Simulation summary

r2SCAN + SOC gives free carriers (electrons) in GeRuS (Pmn21) (remark: The undoped crystal's own electrons and holes change the coefficient by 10 μV/K or more up to 10¹⁸ per cm³ at 600 K and up to 10¹⁹ at 900 K, and the second set's often at heavier doping and lower temperature too. Those values hang on the gap, and on giving electrons and holes the same relaxation time. r2SCAN usually makes a gap too narrow. HSE06 gives these bands a gap of 1.34 eV) a highest power factor over relaxation time (300 K) of 13 ×10¹⁰ W/(m K² s), a highest power factor over relaxation time (600 K) of 38 ×10¹⁰ W/(m K² s) and a highest power factor over relaxation time (900 K) of 61 ×10¹⁰ W/(m K² s). r2SCAN+U predicts that the O 1s photoelectron line of MgV2O5 (Cmcm) has a binding energy from the valence band top of 529.79 eV. PBEsol predicts that Mn3RhN antiperovskite has a phonon-limited resistivity at 300 K of 42.0 μΩ cm. r²SCAN predicts that In6AsO12 (R-3) has a vibrational free energy (50 K) of 60 meV/atom, a vibrational free energy (100 K) of 58 meV/atom, a vibrational free energy (200 K) of 48 meV/atom, a vibrational free energy (298 K) of 29 meV/atom, a vibrational free energy (600 K) of -65 meV/atom and a vibrational free energy (1000 K) of -245 meV/atom.